Simulation summary

Crystal; Space group; Method; Remark; ΔEf [eV atom⁻¹]
Ta2Mo2S7Se; P3m1; optB88-vdW; doubtful: it includes the strain energy of another functional's geometry; -1.1